Simulation summary

* Tl3MoF6 [I4/m], wavelength: 193: HSE06 with independent particles optical absorption coefficient at 193 nm (HSE06 bands) 62.34 per μm, electronic contribution to the relative permittivity from HSE06 bands at the independent-particle level 3.25